Computed values

Compound, Symmetry, Case, Method, Remark, Electron affinity [eV], observed
BiSbSnTe₄, No. 160, "sheet, 2 layers thick", DFT-PBE, doubtful, 4.39, -
ordered WS₁.₅Te₀.₅, No. 31, "sheet, 1L nanosheet", DFT (LDA), doubtful, 4.45, -
(010) ordered Si₀.₅Sn₀.₅ surface, No. 44, "hydrogen-terminated film, 6.3 Å thick", DFT (LDA), -, 4.04, -
(010) ordered Al₀.₇₅Ga₀.₂₅P surface, No. 8, thickness t = 3.9 Å, DFT-PBEsol, -, 3.86, -
ordered Sc₀.₆In₀.₄N, -, "(100) film, ~9 Å thick ({211} of the parent cubic lattice), outermost Sc replaced by Al", DFT-PBEsol, -, 4.42, -
BiSb₃Se₂Te₄, No. 8, "sheet, 2 layers thick", revPBE+D3(BJ), -, 4.31, -
MgGeAs2, I-42d, "(110) surface, 10.6 Å film", DFT (LDA), -, 4.41, -
GaAlN2, -, "(100) film, about 10 Å thick ({11-20} on the underlying hexagonal axes)", PBE+D3, -, 3.53, -
SeTeW, No. 186, "sheet, 3 layers thick", DFT-r2SCAN, doubtful, 5.28, -
(112̄0) LaO₃Y surface, No. 164, thickness t = 7.5 Å, r2SCAN+D3(BJ)-ATM, -, 1.06, -
Mg2SnSiN4, I-4, "(100) surface, 4.7 Å film", WC, -, 3.58, -
(100) O₂Zr surface, No. 137, thickness t = 5.4 Å, HSE06@PBE, -, 1.62, O2Zr (phase not stated): electron affinity 2.4 eV